{"formula": "TaNbRhAu", "sg": "P4mm, no. 99", "xc": "r²SCAN", "remark": "elastically unstable", "density [g/cm3]": 14.1}
{"formula": "AgAuBr3", "sg": "P-1", "xc": "r2SCAN+rVV10", "average QTAIM charge of Ag [e]": 0.54, "average QTAIM charge of Au [e]": 0.44, "average QTAIM charge of Br [e]": -0.33}
{"formula": "LaPt2InSi", "sg": "P4/nmm, no. 129", "xc": "r²SCAN", "first-neighbor distance r(Pt–Si) [Å]": 2.36, "first-neighbor distance r(Pt–In) [Å]": 2.82, "first-neighbor distance r(La–Pt) [Å]": 3.24}
{"formula": "La2Ru2Sn", "sg": "C2/c, no. 15", "xc": "r²SCAN", "free-carrier plasma frequency [eV]": 1.95, "RMS Fermi velocity [×10⁵ m/s]": 3.27, "product of electrical resistivity ρ and carrier mean free path λ [×10⁻¹⁶ Ω m²]": 44.5, "min. plasma freq. [eV]": 1.46, "maximum plasma energy ħω_p [eV]": 2.32, "ρ × λ (best axis) [×10⁻¹⁶ Ω m²]": 31.9}